hybrid DFT (HSE06) gives a (100)-oriented film of Au2Zr (film thickness ~7 Å) a work function φ of 4.03 eV.

DFT (r2SCAN) gives a (11-20)-oriented film of CoFe2Mn (film thickness ~7 Å) (remark: doubtful) a work function φ of 4.04 eV.

DFT (PBEsol) gives the (001) surface of Zr2In in C2/m (20.7 Å film) a work function φ of 3.81 eV.

MS-B86bl gives Pd5Mo (010) in Cmmm (film 5.8 angstroms in thickness) a work function φ of 4.24 eV.

r2SCAN+rVV10 gives Co2Ti2Y (100) in I4/mmm (film 16.4 angstroms in thickness) a work function φ of 3.85 eV.

DFT (r2SCAN) predicts that ScLa2Te2S2 (100) in I4/mmm (film 9.5 angstroms in thickness) has a work function φ of 3.13 eV.

r2SCAN+SOC predicts that CuAu (110) in Pm-3m (film 10.8 angstroms in thickness) has a work function φ of 4.93 eV.

HISS predicts that a (100) film of BaSr8Ca4 (about 7 Å thick (on the ordered crystal's own axes)) has a work function φ of 2.64 eV.